DFT results

Task: estimate the r2SCAN with spin-orbit coupling result for ZnAlSbTe (space group R3m, rhombohedral).
Answer: spin-orbit split-off energy Δ_SO (r2SCAN) 0.692 eV, valence-band-edge spin splitting calculated with r²SCAN 0.000 meV, linear-in-k spin-splitting parameter of the valence band edge from r²SCAN 0.01 eV Å, Rashba character of the spin texture around the valence band maximum in r²SCAN 0.00 % and r2SCAN spin splitting at the conduction band minimum 0.000 meV

Q: What does r2SCAN with spin-orbit coupling give for CuAu-I ordered InGaAs2 (space group P-4m2)?
A: The spin-orbit split-off energy Δ_SO (r2SCAN) is 0.338 eV, the valence-band-edge spin splitting calculated with r²SCAN is 0.000 meV, the linear-in-k spin-splitting parameter of the valence band edge from r²SCAN is 0.05 eV Å, the Rashba character of the spin texture around the valence band maximum in r²SCAN is 0.00 % and the r2SCAN spin splitting at the conduction band minimum is 0.000 meV.

Q: What does r2SCAN with spin-orbit coupling give for CuAlTe2 (space group I-42d)?
A: The spin-orbit split-off energy Δ_SO (r2SCAN) is 0.486 eV, the valence-band-edge spin splitting calculated with r²SCAN is 0.000 meV, the linear-in-k spin-splitting parameter of the valence band edge from r²SCAN is 0.12 eV Å, the Rashba character of the spin texture around the valence band maximum in r²SCAN is 0.00 % and the proportion of spin along one axis at the top of the valence band (r2SCAN meta-GGA) is 50 %.